Relaxed structures from a DFT study of Cu on In's site at the In core of the 30° Shockley partial in InP (F-43m)

They can include metastable forms and reference structures, such as a clean host or a free molecule. Learned potentials proposed many of the starting structures, and made any amorphous part.

The defect in the dipole's cell (CuIn287P288, charge +1, net moment 1 μB), relaxed in r2SCAN:
576
Lattice="22.3452 -20.4671 0.9988 21.172 20.4671 -0.9253 0 0 16.707" pbc="T T T"
P 13.006 9.785 -0.4
P 27.515 9.779 -0.254
In 15.432 10.634 -0.277
In 29.913 10.638 -0.34
P 15.459 13.199 -0.261
P 17.896 6.389 -0.222
P 25.147 6.373 -0.183
In 20.315 7.228 -0.184
In 27.55 7.226 -0.24
P 20.284 9.784 -0.208
In 22.698 10.629 -0.202
P 22.697 13.185 -0.171
In 17.883 14.048 -0.183
In 25.104 14.035 -0.203
P 22.817 2.967 -0.092
In 17.972 3.837 -0.146
In 25.22 3.819 -0.11
P 17.948 16.608 -0.097
P 25.127 16.59 -0.125
In 20.375 17.47 -0.073
In 15.865 0.442 0.041
P 13.526 -0.48 0.141
P 20.553 -0.429 0.054
P 27.902 -0.424 0.074
In 22.961 0.414 0.051
In 30.334 0.452 0.11
In 20.711 -2.982 0.179
In 13.551 -3.035 0.292
In 28.015 -2.978 0.271
P 30.529 -7.236 0.402
P 32.974 -3.745 0.403
In 11.178 -6.566 0.479
In 32.941 -6.321 0.498
P 11.228 -4.051 0.49
P 8.74 -7.288 0.617
In 6.345 -3.01 0.732
In 35.414 -2.876 0.803
P 6.387 -0.446 0.866
In 4.051 0.466 0.982
P 42.917 -0.436 1.08
P 35.451 -0.341 1.122
In 40.513 0.42 1.138
P 4.405 3 1.235
In 6.858 3.829 1.3
P 6.921 6.385 1.419
In 35.885 3.914 1.478
P 35.977 6.458 1.539
P 9.973 -0.638 1.628
In 9.359 7.199 1.619
Cu 33.554 0.703 1.684
P 11.894 2.919 1.718
P 33.58 2.934 1.703
In 31.161 7.279 1.712
P 31.138 9.824 1.732
In 11.794 10.665 1.669
In 14.305 3.824 1.849
P 14.246 6.381 1.768
P 28.77 6.394 1.84
P 16.652 9.79 1.822
In 26.312 10.628 1.842
In 28.819 3.839 1.899
P 21.528 6.377 1.912
In 16.669 7.23 1.855
In 23.938 7.224 1.904
P 23.905 9.779 1.885
In 19.072 10.634 1.878
P 19.088 13.194 1.906
P 26.305 13.183 1.871
In 21.504 14.045 1.926
P 19.189 2.976 1.964
P 26.432 2.964 1.98
In 21.601 3.822 1.985
P 21.56 16.604 2.01
In 23.972 17.468 1.988
P 24.205 -0.44 2.136
In 12.244 0.408 2.143
In 19.36 0.428 2.147
In 26.609 0.41 2.114
In 21.932 -16.619 2.231
P 16.957 -0.425 2.191
P 31.644 -0.329 2.194
P 19.524 -17.487 2.269
P 22.005 -14.061 2.324
In 24.422 -13.209 2.335
In 22.002 -6.388 2.342
P 21.939 -3.833 2.271
In 17.108 -2.978 2.301
In 24.354 -2.992 2.285
In 17.209 -13.181 2.381
P 17.208 -10.629 2.417
P 24.449 -10.649 2.37
In 19.616 -9.786 2.369
In 26.87 -9.803 2.419
P 19.59 -7.231 2.356
P 26.869 -7.241 2.393
In 14.756 -6.401 2.443
P 14.713 -3.845 2.406
P 29.273 -3.819 2.377
In 31.682 -2.868 2.423
In 29.292 -6.382 2.469
In 9.962 -3.103 2.472
P 31.727 -10.692 2.567
In 12.378 -9.814 2.559
P 12.36 -7.266 2.603
P 34.158 -7.226 2.607
In 7.535 -6.439 2.713
In 36.586 -6.389 2.811
P 7.559 -3.888 2.77
In 7.819 0.427 2.797
P 36.635 -3.824 2.88
In 39.075 -2.99 2.989
P 2.955 -0.439 3.087
In 0.563 0.434 3.135
In 36.827 0.451 3.141
P 39.237 -0.43 3.189
P 8.135 2.926 3.373
P 37.094 2.994 3.52
In 34.774 7.275 3.641
In 10.594 3.721 3.746
In 32.375 3.921 3.691
P 10.585 6.305 3.731
P 32.364 6.462 3.791
In 13.002 7.209 3.839
P 13.006 9.783 3.777
In 29.93 10.653 3.83
In 27.557 7.239 3.928
P 27.527 9.793 3.922
In 15.428 10.64 3.898
P 15.449 13.208 3.91
P 15.53 2.97 3.975
P 30.02 2.995 3.992
In 17.957 3.818 4.035
P 17.889 6.376 3.956
P 25.156 6.378 3.991
In 20.309 7.224 3.993
P 20.286 9.782 3.968
In 22.7 10.633 3.974
P 22.713 13.194 4.004
In 17.875 14.047 3.992
In 25.123 14.051 3.972
P 25.187 16.613 4.048
In 30.165 0.436 4.097
P 22.823 2.969 4.081
In 25.223 3.823 4.057
P 17.933 16.608 4.074
In 20.357 17.466 4.103
P 27.791 -0.45 4.238
P 20.601 -0.435 4.222
In 15.667 0.425 4.241
In 22.998 0.419 4.214
P 23.125 -17.477 4.317
In 25.547 -16.615 4.329
In 18.322 -16.617 4.361
P 25.626 -14.059 4.427
In 20.8 -13.203 4.417
P 23.214 -7.24 4.438
In 18.382 -6.391 4.447
P 18.325 -3.837 4.383
P 25.579 -3.843 4.393
In 20.728 -2.987 4.354
In 28 -3 4.429
P 13.226 -0.435 4.368
P 18.391 -14.057 4.456
In 28.051 -13.215 4.499
P 28.088 -10.653 4.519
P 20.816 -10.644 4.456
In 16.004 -9.795 4.516
In 23.231 -9.798 4.454
P 15.979 -7.245 4.514
In 25.634 -6.401 4.468
In 13.478 -2.986 4.473
P 13.603 -10.652 4.614
In 30.516 -9.808 4.634
P 30.527 -7.235 4.578
P 32.968 -3.761 4.563
In 11.115 -6.358 4.665
In 32.947 -6.344 4.671
P 11.059 -3.767 4.683
P 8.736 -7.261 4.792
In 6.432 -3.002 4.899
In 35.412 -2.998 4.976
P 6.728 -0.441 4.989
In 4.28 0.425 5.122
P 35.707 -0.437 5.315
P 42.836 -0.438 5.257
In 40.441 0.435 5.296
P 4.442 2.979 5.4
In 6.882 3.812 5.457
In 35.972 3.909 5.63
P 6.931 6.374 5.582
In 33.519 0.664 5.718
P 35.973 6.451 5.722
P 33.547 3.15 5.846
In 9.364 7.199 5.788
In 11.795 10.661 5.847
P 11.844 2.885 5.926
P 14.232 6.358 5.95
In 31.151 7.276 5.886
P 31.136 9.822 5.907
In 14.277 3.793 6.038
P 28.761 6.399 6.018
In 16.659 7.217 6.03
P 16.648 9.78 5.993
In 26.31 10.622 6.016
P 19.195 2.975 6.137
In 28.805 3.847 6.061
P 21.529 6.376 6.086
In 23.939 7.221 6.077
P 23.903 9.777 6.06
In 19.07 10.629 6.051
P 19.09 13.19 6.074
P 26.299 13.176 6.053
In 21.506 14.045 6.095
In 23.979 17.477 6.144
P 26.423 2.968 6.158
In 21.606 3.822 6.158
P 21.567 16.605 6.171
P 16.977 -0.435 6.287
P 24.183 -0.443 6.328
P 31.365 -0.443 6.283
In 19.373 0.426 6.28
In 26.578 0.417 6.307
P 19.504 -17.48 6.443
In 21.919 -16.616 6.408
P 21.998 -14.059 6.5
In 24.413 -13.203 6.512
P 24.444 -10.645 6.546
In 19.614 -9.789 6.55
P 19.586 -7.234 6.541
In 21.998 -6.393 6.523
P 14.713 -3.855 6.532
P 21.935 -3.837 6.457
In 17.106 -2.987 6.457
In 24.348 -2.996 6.465
In 17.209 -13.183 6.556
P 17.204 -10.632 6.602
In 26.867 -9.806 6.599
P 26.863 -7.244 6.57
In 14.76 -6.409 6.6
In 29.286 -6.4 6.648
P 29.252 -3.833 6.554
In 31.683 -2.99 6.611
In 12.108 0.401 6.564
P 31.728 -10.693 6.74
In 12.375 -9.82 6.692
P 12.361 -7.274 6.692
P 34.16 -7.229 6.788
In 7.528 -6.454 6.9
In 9.928 -3.102 6.912
In 36.59 -6.4 6.997
P 7.528 -3.907 6.99
P 36.635 -3.829 7.083
In 39.081 -3.002 7.171
P 2.982 -0.427 7.172
In 0.582 0.436 7.244
In 7.679 0.443 7.222
P 39.26 -0.441 7.395
In 36.886 0.474 7.471
P 8.09 2.962 7.574
P 9.932 -0.629 7.737
P 37.089 3.015 7.723
In 34.771 7.295 7.826
In 10.561 3.74 7.942
P 10.575 6.318 7.909
In 32.341 3.923 7.976
P 32.362 6.463 7.969
In 12.998 7.21 8.016
P 13.007 9.783 7.954
In 29.913 10.636 8.005
P 15.561 2.974 8.149
P 17.897 6.388 8.131
In 27.546 7.228 8.112
P 20.284 9.783 8.144
P 27.514 9.78 8.1
In 15.433 10.631 8.073
P 15.462 13.197 8.086
In 25.104 14.034 8.149
P 29.994 3.002 8.168
In 17.974 3.836 8.208
In 25.216 3.819 8.241
P 25.145 6.373 8.171
In 20.316 7.227 8.169
In 22.698 10.628 8.151
P 22.697 13.185 8.181
In 17.888 14.041 8.166
P 17.957 16.603 8.246
P 25.127 16.59 8.227
P 22.815 2.966 8.262
In 20.383 17.469 8.275
P 20.55 -0.431 8.406
P 27.791 -0.449 8.411
In 15.867 0.441 8.395
In 22.956 0.413 8.398
In 30.159 0.467 8.352
P 23.132 -17.478 8.479
In 18.333 -16.611 8.547
In 25.558 -16.618 8.486
In 20.709 -2.984 8.531
P 13.527 -0.48 8.495
P 18.391 -14.055 8.635
P 25.629 -14.061 8.592
In 20.802 -13.203 8.597
P 20.818 -10.646 8.634
In 23.233 -9.8 8.634
P 23.216 -7.242 8.616
In 18.368 -6.386 8.626
In 25.634 -6.402 8.647
P 18.301 -3.83 8.561
P 25.578 -3.844 8.569
In 13.552 -3.035 8.645
In 27.997 -3.001 8.617
In 28.059 -13.229 8.666
P 28.089 -10.663 8.694
In 15.989 -9.788 8.695
P 15.959 -7.233 8.695
P 13.577 -10.621 8.791
In 30.516 -9.817 8.811
P 30.526 -7.241 8.757
In 11.178 -6.566 8.832
P 11.228 -4.051 8.844
P 32.971 -3.764 8.762
In 32.947 -6.354 8.854
P 8.74 -7.29 8.967
In 6.345 -3.01 9.084
In 35.415 -2.963 9.175
P 6.386 -0.446 9.216
In 4.05 0.466 9.329
P 42.928 -0.436 9.42
P 35.628 -0.405 9.545
In 40.533 0.43 9.467
P 4.404 2.999 9.587
In 6.857 3.828 9.653
In 35.954 3.917 9.845
P 6.92 6.384 9.773
P 35.975 6.456 9.898
P 9.972 -0.638 9.981
In 9.359 7.196 9.973
In 11.795 10.656 10.026
P 11.894 2.919 10.072
P 33.541 3.153 10.073
P 14.246 6.38 10.122
In 31.144 7.293 10.065
P 31.134 9.834 10.083
In 14.305 3.823 10.203
P 28.762 6.394 10.196
In 16.67 7.228 10.208
P 16.652 9.788 10.173
P 23.905 9.779 10.239
In 19.073 10.632 10.231
In 26.312 10.627 10.197
P 26.304 13.183 10.225
P 19.191 2.976 10.319
P 26.425 2.966 10.338
In 21.604 3.821 10.342
In 28.809 3.841 10.277
P 21.528 6.376 10.267
In 23.939 7.223 10.26
P 19.089 13.192 10.258
In 21.505 14.044 10.278
In 23.974 17.468 10.341
P 21.561 16.603 10.361
P 31.305 -0.454 10.479
P 16.961 -0.425 10.546
P 24.181 -0.445 10.494
In 12.244 0.407 10.497
In 19.364 0.427 10.504
In 26.573 0.415 10.483
In 33.546 0.676 10.541
P 19.522 -17.481 10.618
In 21.935 -16.619 10.58
P 21.933 -3.837 10.625
In 24.346 -2.997 10.642
P 22.003 -14.062 10.676
In 17.212 -13.181 10.737
In 24.421 -13.212 10.688
P 24.445 -10.653 10.724
In 19.615 -9.789 10.724
P 26.858 -7.251 10.747
P 19.586 -7.234 10.71
In 21.998 -6.392 10.696
P 29.238 -3.844 10.736
In 17.108 -2.979 10.655
P 17.205 -10.631 10.771
In 26.866 -9.812 10.773
In 14.756 -6.401 10.797
In 29.281 -6.408 10.828
P 14.713 -3.845 10.76
In 9.961 -3.103 10.826
In 31.661 -2.99 10.8
P 31.726 -10.694 10.922
In 12.378 -9.814 10.914
P 12.36 -7.266 10.957
P 34.163 -7.233 10.967
In 7.534 -6.441 11.065
P 7.558 -3.889 11.123
In 7.816 0.426 11.15
In 36.598 -6.413 11.169
P 36.657 -3.847 11.245
In 39.104 -3.015 11.344
P 2.959 -0.439 11.436
P 39.355 -0.461 11.548
In 0.569 0.436 11.484
In 36.991 0.418 11.613
P 8.133 2.925 11.726
P 37.111 2.981 11.893
In 34.781 7.278 12.011
In 10.592 3.719 12.099
P 10.584 6.303 12.085
P 13.006 9.78 12.134
In 32.352 4 12.182
P 32.351 6.519 12.154
In 13.001 7.206 12.193
In 29.928 10.654 12.188
P 15.531 2.969 12.329
P 17.889 6.376 12.31
P 25.156 6.377 12.348
In 20.308 7.224 12.348
In 27.558 7.237 12.293
P 20.285 9.783 12.322
P 27.526 9.792 12.277
In 15.43 10.632 12.253
In 22.699 10.634 12.329
P 15.454 13.197 12.271
In 17.88 14.038 12.35
In 25.122 14.052 12.326
P 22.826 2.969 12.44
P 30.024 2.982 12.354
In 17.957 3.818 12.39
In 25.226 3.821 12.427
P 22.712 13.194 12.358
P 17.942 16.597 12.438
P 25.185 16.614 12.403
In 20.363 17.462 12.46
P 27.747 -0.458 12.604
P 20.604 -0.434 12.582
In 15.668 0.425 12.594
In 23.002 0.419 12.586
In 30.112 0.422 12.579
P 23.124 -17.475 12.668
In 18.338 -16.614 12.723
In 25.548 -16.616 12.681
P 18.326 -3.837 12.737
P 25.571 -3.847 12.748
In 20.728 -2.986 12.71
P 13.227 -0.435 12.722
P 18.393 -14.056 12.812
P 25.626 -14.059 12.78
In 20.804 -13.203 12.772
P 20.816 -10.645 12.81
In 23.231 -9.799 12.809
P 23.211 -7.242 12.792
In 18.383 -6.39 12.802
In 25.63 -6.405 12.825
In 13.478 -2.986 12.827
In 27.99 -3.006 12.804
In 28.052 -13.216 12.853
P 28.089 -10.653 12.873
In 16.006 -9.793 12.873
P 15.979 -7.243 12.868
P 30.53 -7.235 12.934
P 32.984 -3.757 12.93
P 13.605 -10.65 12.968
In 30.517 -9.809 12.99
In 11.115 -6.357 13.018
In 32.951 -6.345 13.031
P 11.059 -3.766 13.036
P 8.735 -7.26 13.146
In 6.431 -3.002 13.253
In 35.447 -2.998 13.341
P 6.725 -0.442 13.343
In 4.277 0.425 13.478
P 42.872 -0.444 13.617
P 35.809 -0.465 13.71
In 40.489 0.436 13.684
In 33.569 0.665 13.732
P 4.44 2.979 13.754
In 6.88 3.812 13.811
P 6.931 6.374 13.936
In 35.976 3.903 14.013
P 35.982 6.449 14.082
In 9.363 7.199 14.142
P 33.568 3.137 14.227
In 11.794 10.665 14.202
P 11.843 2.884 14.279
P 14.232 6.357 14.304
In 31.146 7.289 14.273
P 31.134 9.833 14.267
In 14.276 3.792 14.391
In 28.827 3.832 14.447
P 21.529 6.377 14.441
P 28.764 6.389 14.376
In 16.658 7.217 14.385
In 23.939 7.222 14.433
P 16.648 9.779 14.35
P 23.903 9.777 14.414
In 19.069 10.628 14.408
In 26.309 10.623 14.372
P 19.089 13.189 14.436
P 26.298 13.177 14.406
P 19.195 2.976 14.491
P 26.436 2.965 14.52
In 21.606 3.823 14.515
In 21.505 14.044 14.452
P 21.566 16.603 14.532
In 23.977 17.477 14.501
P 16.977 -0.434 14.642
P 31.453 -0.397 14.639
In 19.373 0.427 14.638
P 24.203 -0.438 14.698
In 26.607 0.415 14.712
P 19.513 -17.476 14.805
In 21.925 -16.613 14.764
P 21.938 -3.834 14.812
In 17.107 -2.986 14.811
In 24.351 -2.992 14.826
P 22.002 -14.056 14.855
In 17.214 -13.181 14.916
In 24.417 -13.2 14.866
P 24.447 -10.642 14.9
In 19.617 -9.787 14.905
P 19.588 -7.232 14.895
P 26.868 -7.239 14.923
In 22.001 -6.39 14.879
P 14.714 -3.854 14.886
P 29.264 -3.822 14.91
In 12.107 0.401 14.917
P 17.207 -10.629 14.957
In 12.376 -9.817 15.048
In 26.87 -9.801 14.954
P 12.362 -7.271 15.045
In 14.761 -6.408 14.954
In 29.291 -6.387 15.004
In 31.693 -2.945 14.971
P 31.728 -10.693 15.096
P 34.158 -7.226 15.147
In 7.528 -6.454 15.255
P 7.528 -3.906 15.344
In 9.927 -3.102 15.266
In 36.59 -6.402 15.355
P 36.64 -3.842 15.449
In 39.08 -2.999 15.529
P 2.986 -0.428 15.533
In 0.587 0.435 15.616
In 7.677 0.443 15.577
P 39.284 -0.443 15.752
In 36.895 0.45 15.908
P 8.089 2.962 15.928
P 9.931 -0.629 16.091
P 37.101 3.008 16.094
In 34.768 7.299 16.183
In 10.561 3.74 16.295
P 10.575 6.318 16.263
P 32.373 6.442 16.325
In 32.404 3.888 16.407
In 12.997 7.212 16.369
P 15.559 2.975 16.502
P 30.034 2.986 16.531
P 23.134 -17.477 16.838
In 25.558 -16.617 16.842
In 18.327 -16.611 16.91
P 25.63 -14.06 16.947
P 18.303 -3.828 16.915
P 25.595 -3.832 16.923
P 18.398 -14.053 16.991
In 20.806 -13.2 16.952
In 28.059 -13.226 17.02
P 28.091 -10.66 17.047
P 20.824 -10.642 16.988
In 15.991 -9.786 17.05
In 23.237 -9.793 16.988
P 15.96 -7.231 17.048
P 23.224 -7.235 16.969
In 18.369 -6.384 16.98
In 25.643 -6.391 17.001
P 13.579 -10.616 17.143
In 30.516 -9.81 17.165
